Relaxed structures from a DFT study of S on Sb's site at the Sb core of the 30° Shockley partial in AlSb (F-43m)

They can include metastable forms and reference structures, such as a clean host or a free molecule. Learned potentials proposed many of the starting structures, and made any amorphous part.

The defect in the dipole's cell (Al288SSb287, charge -1), relaxed in r2SCAN:
576
Lattice="23.3494 -21.4254 1.0394 22.1577 21.4254 -0.9375 0 0 17.4789" pbc="T T T"
Sb 13.616 10.242 -0.4
Al 16.156 11.127 -0.263
Al 31.299 11.173 -0.333
Sb 18.723 6.674 -0.213
Sb 26.313 6.675 -0.179
Al 21.254 7.559 -0.178
Al 28.828 7.569 -0.24
Sb 21.233 10.235 -0.191
Sb 28.798 10.244 -0.242
Al 23.759 11.127 -0.186
Sb 16.186 13.81 -0.234
Al 18.726 14.696 -0.156
Al 26.289 14.702 -0.18
Al 18.781 3.999 -0.142
Al 26.384 4.001 -0.12
Sb 23.768 13.802 -0.146
Sb 18.795 17.373 -0.063
Sb 26.328 17.374 -0.095
Al 23.992 0.433 0.037
Al 21.336 18.28 -0.035
Sb 13.935 -0.476 0.106
Al 14.103 -3.141 0.284
Al 29.27 -3.12 0.252
Sb 31.914 -7.569 0.422
Sb 34.466 -3.912 0.416
Al 11.653 -6.714 0.461
Al 34.446 -6.618 0.524
Sb 11.625 -4.056 0.469
Sb 9.142 -7.595 0.644
Al 6.677 -3.12 0.8
Al 37.027 -3.066 0.911
Sb 6.821 -0.448 0.966
Al 4.338 0.458 1.004
Sb 44.901 -0.465 1.171
Al 42.403 0.445 1.235
Sb 4.637 3.121 1.319
Sb 37.195 -0.405 1.367
Al 7.229 3.924 1.398
Sb 7.261 6.628 1.489
Al 37.579 4.084 1.614
Sb 37.62 6.747 1.652
Al 9.798 7.528 1.701
Sb 35.072 3.261 1.808
Al 32.587 7.634 1.801
Sb 32.567 10.296 1.825
Al 12.346 11.163 1.76
Sb 12.44 3.05 1.853
Sb 14.911 6.675 1.872
Sb 30.095 6.686 1.936
Sb 17.433 10.243 1.935
Sb 10.267 -0.575 1.965
Al 14.951 3.993 1.962
Al 30.158 4.009 2.002
Sb 22.524 6.668 2.015
Al 17.445 7.564 1.96
Al 25.045 7.557 2.006
Sb 25.016 10.231 1.996
Al 19.966 11.129 1.992
Al 27.534 11.124 1.952
Sb 19.985 13.807 2.031
Sb 27.529 13.794 1.99
Al 22.515 14.701 2.048
Sb 32.741 -0.453 2.118
Sb 20.065 3.11 2.064
Sb 27.653 3.109 2.067
Al 22.589 3.994 2.078
Sb 22.572 17.377 2.142
Al 25.101 18.287 2.115
Sb 25.298 -0.461 2.215
Sb 17.668 -0.448 2.247
Al 20.188 0.439 2.22
Al 27.809 0.435 2.178
Al 12.651 0.392 2.294
Sb 20.406 -18.299 2.395
Al 22.929 -17.396 2.36
Sb 22.997 -14.719 2.442
Al 22.991 -6.69 2.446
Sb 22.927 -4.016 2.369
Al 17.852 -3.117 2.389
Al 25.449 -3.132 2.377
Al 17.974 -13.803 2.503
Al 25.528 -13.831 2.454
Sb 25.551 -11.152 2.483
Sb 17.977 -11.132 2.527
Al 28.087 -10.273 2.532
Al 20.495 -10.248 2.481
Sb 20.47 -7.575 2.459
Sb 28.076 -7.592 2.5
Al 15.408 -6.687 2.535
Sb 15.352 -4.017 2.48
Sb 30.566 -4.015 2.479
Al 33.092 -3.078 2.531
Al 30.608 -6.693 2.581
Al 35.055 0.721 2.617
Sb 33.169 -11.195 2.69
Al 12.923 -10.235 2.651
Sb 12.892 -7.562 2.662
Sb 35.718 -7.562 2.74
Al 10.368 -3.097 2.654
Al 7.88 -6.73 2.852
Sb 7.902 -4.077 2.931
Al 38.267 -6.704 2.98
Sb 38.327 -4.023 3.07
Al 40.891 -3.145 3.17
Sb 3.125 -0.456 3.213
Al 8.188 0.422 3.181
Al 0.623 0.45 3.29
Sb 41.151 -0.474 3.4
Al 38.655 0.401 3.504
Sb 8.489 3.075 3.623
Sb 38.804 3.104 3.748
Al 36.362 7.632 3.85
Sb 11.076 6.61 3.924
Al 11.065 3.902 3.952
Al 33.868 4.185 4.002
Sb 33.828 6.825 3.991
Al 13.607 7.549 4.03
Sb 13.614 10.246 3.973
Al 31.31 11.146 4.036
Al 28.832 7.57 4.127
Sb 28.798 10.241 4.126
Al 16.153 11.135 4.109
Sb 16.177 13.82 4.14
Sb 16.256 3.106 4.179
Sb 31.426 3.11 4.173
Al 18.785 3.997 4.235
Al 26.382 3.996 4.246
Sb 18.724 6.673 4.16
Sb 26.318 6.671 4.187
Al 21.253 7.558 4.194
Sb 21.232 10.234 4.179
Al 23.757 11.125 4.185
Sb 23.767 13.801 4.224
Al 18.719 14.7 4.219
Al 26.288 14.698 4.191
Al 31.519 0.412 4.327
Sb 23.87 3.105 4.271
Sb 18.778 17.377 4.319
Sb 26.334 17.374 4.279
Al 21.317 18.282 4.339
Sb 21.511 -0.455 4.394
Sb 29.019 -0.462 4.408
Al 16.396 0.438 4.438
Al 24.021 0.433 4.384
Sb 24.179 -18.295 4.536
Al 26.721 -17.398 4.548
Al 21.651 -3.125 4.542
Sb 13.881 -0.47 4.548
Al 19.149 -17.4 4.596
Sb 26.791 -14.72 4.639
Al 21.736 -13.826 4.633
Sb 24.261 -7.584 4.639
Al 19.202 -6.688 4.642
Sb 19.14 -4.016 4.567
Sb 26.732 -4.028 4.585
Al 29.256 -3.125 4.628
Sb 19.216 -14.72 4.67
Al 29.34 -13.856 4.7
Sb 29.368 -11.165 4.725
Sb 21.753 -11.148 4.662
Al 24.279 -10.261 4.663
Al 16.717 -10.248 4.72
Sb 16.69 -7.58 4.702
Al 26.791 -6.704 4.669
Al 14.083 -3.135 4.671
Sb 14.203 -11.134 4.803
Al 31.904 -10.262 4.848
Sb 31.919 -7.564 4.79
Sb 34.485 -3.909 4.78
Al 11.626 -6.673 4.866
Al 34.453 -6.616 4.889
Sb 11.575 -3.991 4.87
Sb 9.135 -7.615 5.013
Al 6.699 -3.155 5.151
Al 35.115 0.721 5.233
Al 37.068 -3.098 5.259
Sb 6.897 -0.476 5.341
Al 4.404 0.457 5.409
Sb 44.839 -0.46 5.555
Al 42.337 0.447 5.635
Sb 37.43 -0.471 5.716
Sb 4.633 3.13 5.694
Al 7.19 4.013 5.772
Sb 7.247 6.691 5.872
Al 37.605 4.09 5.95
Sb 37.626 6.753 6.014
Sb 35.116 3.24 6.131
Al 9.798 7.545 6.069
Al 12.346 11.173 6.131
Sb 12.396 3.04 6.222
Sb 14.898 6.658 6.243
Al 32.579 7.632 6.206
Sb 32.567 10.288 6.213
Al 14.939 3.971 6.329
Al 30.146 4.008 6.34
Sb 30.087 6.684 6.306
Al 17.436 7.554 6.329
Sb 17.427 10.235 6.303
Al 27.532 11.112 6.323
Sb 20.083 3.112 6.433
Sb 27.642 3.106 6.437
Al 22.602 3.996 6.448
Sb 22.529 6.67 6.384
Al 25.05 7.555 6.372
Sb 25.014 10.227 6.365
Al 19.962 11.122 6.361
Sb 19.982 13.799 6.398
Sb 27.519 13.781 6.364
Al 22.51 14.695 6.416
Sb 32.959 -0.392 6.471
Sb 22.565 17.372 6.505
Al 25.088 18.284 6.479
Sb 17.765 -0.459 6.582
Sb 25.262 -0.467 6.6
Al 20.259 0.442 6.571
Al 27.763 0.432 6.576
Al 22.917 -17.394 6.73
Sb 22.923 -4.019 6.741
Al 17.878 -3.13 6.748
Al 25.444 -3.136 6.75
Sb 20.39 -18.297 6.768
Sb 22.993 -14.717 6.811
Al 25.523 -13.823 6.823
Sb 20.468 -7.576 6.831
Al 22.988 -6.693 6.817
Sb 15.382 -4.043 6.824
Sb 30.59 -3.992 6.843
Al 12.656 0.413 6.782
Al 17.98 -13.802 6.869
Sb 17.978 -11.133 6.897
Sb 25.552 -11.145 6.851
Al 28.09 -10.267 6.9
Al 20.496 -10.249 6.851
Sb 28.086 -7.583 6.868
Al 15.427 -6.712 6.895
Al 30.62 -6.677 6.948
Al 33.122 -3.042 6.888
Al 12.936 -10.287 7.002
Sb 12.925 -7.63 6.989
Sb 33.17 -11.182 7.061
Sb 35.715 -7.554 7.114
Al 7.873 -6.764 7.222
Al 10.378 -3.278 7.176
Sb 7.867 -4.107 7.319
Al 38.262 -6.696 7.362
Sb 38.309 -4.013 7.468
Al 40.871 -3.132 7.553
Sb 3.098 -0.456 7.559
Al 0.611 0.456 7.634
Al 7.985 0.476 7.609
Sb 10.362 -0.665 7.812
Sb 41.066 -0.454 7.82
Al 38.558 0.478 7.961
Sb 8.46 3.108 7.976
Sb 38.787 3.155 8.132
Al 36.364 7.617 8.223
Al 11.056 3.916 8.332
Al 33.866 4.06 8.347
Sb 11.066 6.619 8.293
Sb 13.613 10.246 8.341
Sb 33.852 6.731 8.353
Al 13.604 7.55 8.399
Al 31.296 11.142 8.409
Sb 16.276 3.108 8.541
Sb 31.389 3.134 8.533
Sb 18.73 6.68 8.527
Al 28.825 7.555 8.501
Sb 21.231 10.236 8.549
Sb 28.792 10.227 8.497
Al 16.155 11.129 8.478
Sb 16.185 13.811 8.506
Al 31.602 0.471 8.614
Sb 23.871 3.103 8.646
Al 18.798 4.007 8.598
Al 26.384 3.995 8.62
Sb 26.31 6.668 8.56
Al 21.259 7.561 8.563
Al 23.757 11.123 8.555
Sb 23.758 13.798 8.595
Al 18.725 14.697 8.585
Al 26.278 14.69 8.562
Sb 26.302 17.364 8.648
Sb 29.092 -0.453 8.742
Sb 18.791 17.374 8.679
Al 21.33 18.282 8.709
Sb 14.115 -0.496 8.85
Sb 21.494 -0.456 8.791
Al 16.569 0.449 8.771
Al 24.002 0.43 8.775
Sb 24.171 -18.291 8.905
Al 26.709 -17.39 8.918
Sb 19.14 -4.02 8.943
Al 21.65 -3.128 8.916
Al 19.151 -17.394 8.975
Sb 19.215 -14.715 9.044
Sb 26.786 -14.713 9.009
Al 21.737 -13.824 9.007
Sb 21.756 -11.146 9.033
Al 24.282 -10.259 9.035
Sb 24.266 -7.582 9.009
Al 19.199 -6.693 9.016
Al 26.797 -6.701 9.039
Sb 26.741 -4.023 8.953
Al 14.144 -3.176 9.021
Al 29.268 -3.121 8.991
Al 29.328 -13.835 9.089
Sb 29.362 -11.151 9.105
Al 16.711 -10.259 9.093
Sb 16.687 -7.589 9.079
Sb 14.193 -11.14 9.188
Al 31.903 -10.26 9.222
Sb 31.914 -7.563 9.163
Al 11.688 -6.866 9.224
Sb 11.713 -4.239 9.228
Sb 34.466 -3.909 9.156
Al 34.446 -6.614 9.264
Sb 9.139 -7.631 9.382
Al 6.651 -3.154 9.521
Al 37.028 -3.064 9.65
Sb 6.7 -0.466 9.728
Al 4.253 0.478 9.802
Sb 44.895 -0.463 9.925
Al 42.399 0.447 9.981
Sb 37.196 -0.402 10.104
Sb 4.61 3.138 10.067
Al 7.181 3.998 10.155
Sb 7.241 6.68 10.249
Al 37.58 4.084 10.355
Sb 37.619 6.747 10.395
Al 9.793 7.537 10.447
Sb 35.072 3.261 10.548
Al 32.586 7.625 10.544
Al 12.345 11.166 10.502
Sb 12.439 3.064 10.569
Sb 14.911 6.676 10.607
Sb 32.569 10.285 10.572
Sb 10.437 -0.677 10.744
Al 14.965 3.996 10.69
Al 30.158 4.004 10.743
Sb 30.094 6.681 10.679
Al 17.447 7.564 10.698
Al 25.048 7.557 10.746
Sb 17.432 10.243 10.676
Sb 25.016 10.23 10.736
Al 19.966 11.128 10.733
Al 27.534 11.118 10.691
Sb 27.528 13.787 10.727
Sb 20.075 3.111 10.806
Sb 27.652 3.107 10.809
Al 22.596 3.996 10.819
Sb 22.527 6.67 10.756
Sb 19.983 13.806 10.773
Al 22.512 14.699 10.792
Sb 32.739 -0.452 10.858
Al 27.809 0.433 10.92
Sb 22.565 17.375 10.885
Al 25.091 18.285 10.862
Sb 17.738 -0.456 11.012
Sb 25.298 -0.462 10.96
Al 12.825 0.432 10.969
Al 20.239 0.442 10.974
Sb 20.402 -18.297 11.138
Al 22.924 -17.393 11.107
Sb 22.929 -4.018 11.112
Al 17.886 -3.128 11.128
Al 25.451 -3.134 11.118
Sb 22.995 -14.717 11.185
Al 17.975 -13.805 11.244
Al 25.525 -13.829 11.201
Sb 25.549 -11.15 11.226
Al 20.496 -10.25 11.221
Sb 20.472 -7.577 11.201
Sb 28.075 -7.592 11.245
Al 22.992 -6.692 11.187
Sb 15.393 -4.045 11.211
Sb 30.564 -4.014 11.219
Sb 17.978 -11.135 11.27
Al 28.085 -10.273 11.284
Al 15.429 -6.715 11.274
Al 30.607 -6.692 11.323
Al 10.412 -3.291 11.345
Al 33.09 -3.077 11.271
Sb 33.168 -11.188 11.433
Al 12.939 -10.288 11.406
Sb 12.929 -7.63 11.432
Al 35.055 0.721 11.356
Sb 35.717 -7.56 11.482
Al 7.881 -6.75 11.582
Al 38.266 -6.703 11.721
Sb 7.894 -4.091 11.653
Sb 38.325 -4.023 11.811
Al 8.166 0.415 11.811
Al 40.888 -3.145 11.913
Sb 3.101 -0.461 12.004
Sb 41.146 -0.474 12.144
Al 0.604 0.452 12.055
Al 38.651 0.402 12.245
Sb 8.504 3.056 12.315
Sb 38.802 3.104 12.491
Al 36.366 7.623 12.601
Al 11.074 3.887 12.695
Al 33.869 4.184 12.744
Sb 11.076 6.597 12.659
Sb 33.829 6.823 12.736
Sb 13.613 10.238 12.712
Al 13.606 7.54 12.77
Al 16.151 11.13 12.85
Al 31.311 11.153 12.778
Sb 16.254 3.104 12.914
Sb 31.426 3.109 12.915
Sb 18.724 6.672 12.898
Sb 26.32 6.674 12.928
Al 21.254 7.559 12.935
Al 28.834 7.574 12.868
Sb 21.234 10.235 12.919
Sb 28.801 10.247 12.867
Al 23.761 11.128 12.926
Sb 16.175 13.816 12.881
Al 26.298 14.703 12.931
Sb 23.873 3.107 13.014
Al 18.786 3.997 12.972
Al 26.384 3.999 12.988
Sb 23.775 13.804 12.964
Al 18.716 14.697 12.961
Sb 26.351 17.378 13.011
Al 24.03 0.435 13.136
Al 31.519 0.412 13.068
Sb 18.775 17.374 13.061
Al 21.314 18.279 13.084
Sb 21.523 -0.454 13.159
Sb 29.019 -0.462 13.15
Al 16.42 0.44 13.166
Sb 24.175 -18.293 13.285
Al 19.147 -17.399 13.34
Al 26.718 -17.397 13.309
Sb 19.148 -4.018 13.319
Sb 26.731 -4.027 13.328
Al 21.657 -3.126 13.288
Sb 13.908 -0.484 13.254
Sb 19.214 -14.719 13.413
Sb 26.789 -14.72 13.39
Al 21.734 -13.825 13.377
Sb 21.752 -11.147 13.406
Al 24.277 -10.26 13.407
Sb 24.26 -7.583 13.382
Al 19.208 -6.69 13.388
Al 26.79 -6.703 13.413
Al 14.115 -3.151 13.376
Al 29.256 -3.125 13.37
Al 29.338 -13.86 13.479
Sb 29.367 -11.169 13.482
Al 16.72 -10.25 13.467
Sb 16.697 -7.582 13.454
Sb 31.917 -7.565 13.532
Sb 34.483 -3.91 13.52
Sb 14.21 -11.145 13.57
Al 31.903 -10.263 13.594
Al 11.641 -6.701 13.602
Al 34.452 -6.617 13.631
Sb 11.616 -4.019 13.596
Sb 9.139 -7.605 13.754
Al 6.713 -3.131 13.878
Al 37.066 -3.1 14
Al 35.113 0.72 13.972
Sb 7.015 -0.469 14.087
Al 4.483 0.439 14.153
Sb 44.822 -0.464 14.309
Al 42.325 0.448 14.381
Sb 4.661 3.114 14.434
Sb 37.427 -0.472 14.457
Al 7.246 3.918 14.539
Sb 7.269 6.622 14.623
Al 37.605 4.087 14.695
Sb 37.628 6.749 14.764
Al 9.803 7.528 14.812
Sb 35.115 3.238 14.872
Al 32.58 7.64 14.947
Al 12.345 11.166 14.871
Sb 12.364 2.964 14.959
Sb 14.883 6.625 14.979
Sb 30.089 6.689 15.047
Sb 17.422 10.221 15.042
Sb 32.567 10.299 14.955
Al 14.912 3.927 15.067
Al 30.147 4.013 15.081
Sb 22.534 6.676 15.124
Al 17.423 7.536 15.067
Al 25.055 7.568 15.113
Sb 25.029 10.244 15.105
Al 19.958 11.115 15.1
Al 27.549 11.145 15.062
Sb 19.983 13.794 15.137
Sb 27.556 13.823 15.101
Sb 32.959 -0.392 15.211
Sb 20.078 3.114 15.174
Sb 27.644 3.109 15.178
Al 22.6 4 15.188
Al 22.513 14.693 15.156
Sb 22.576 17.369 15.243
Al 25.104 18.281 15.216
Sb 17.73 -0.454 15.341
Sb 25.267 -0.464 15.349
Al 20.235 0.444 15.32
Al 27.767 0.435 15.32
Al 12.513 0.291 15.422
Sb 20.388 -18.297 15.511
Al 22.916 -17.394 15.478
Sb 22.923 -4.018 15.489
Al 17.867 -3.125 15.49
Al 25.443 -3.134 15.493
S 10.401 -0.723 15.457
Sb 22.991 -14.717 15.555
Al 17.979 -13.8 15.613
Al 25.521 -13.824 15.571
Sb 17.979 -11.13 15.645
Sb 25.552 -11.146 15.594
Al 28.089 -10.266 15.649
Al 20.495 -10.247 15.595
Sb 20.468 -7.574 15.578
Sb 28.086 -7.583 15.611
Al 15.422 -6.695 15.637
Al 22.988 -6.691 15.561
Sb 15.367 -4.024 15.573
Sb 30.59 -3.993 15.584
Al 33.122 -3.043 15.629
Al 30.62 -6.678 15.69
Sb 33.17 -11.196 15.8
Al 12.932 -10.264 15.755
Sb 12.917 -7.6 15.754
Al 10.415 -3.039 15.802
Sb 35.713 -7.56 15.853
Al 7.913 -6.686 15.961
Al 38.26 -6.699 16.102
Sb 7.929 -4.006 16.051
Sb 38.307 -4.017 16.208
Al 40.868 -3.135 16.294
Sb 3.122 -0.463 16.276
Al 8.422 0.257 16.372
Al 0.632 0.455 16.364
Sb 41.058 -0.457 16.563
Al 38.553 0.476 16.704
Sb 8.57 2.963 16.72
Sb 38.787 3.151 16.874
Sb 11.082 6.609 17.03
Al 36.361 7.627 16.966
Al 11.093 3.906 17.09
Al 33.867 4.062 17.087
Sb 33.853 6.735 17.092
Al 13.611 7.545 17.139
Sb 16.253 3.104 17.284
Sb 31.391 3.137 17.272
Al 31.605 0.472 17.354
Sb 23.869 3.106 17.386
Sb 21.48 -0.453 17.533
Sb 29.096 -0.452 17.483
Al 16.428 0.437 17.491
Sb 24.186 -18.294 17.641
Al 19.149 -17.394 17.716
Al 26.731 -17.402 17.657
Sb 26.794 -14.723 17.746
Al 21.735 -13.824 17.748
Sb 24.267 -7.581 17.75
Sb 19.125 -4.011 17.689
Sb 26.742 -4.02 17.693
Al 21.638 -3.124 17.657
Sb 19.215 -14.715 17.785
Al 29.344 -13.864 17.825
Sb 29.368 -11.172 17.841
Sb 21.756 -11.146 17.774
Al 24.281 -10.258 17.775
Al 16.707 -10.245 17.835
Sb 16.677 -7.574 17.824
Al 19.192 -6.685 17.758
Al 26.797 -6.697 17.779
Sb 14.189 -11.127 17.934
Al 31.903 -10.267 17.959
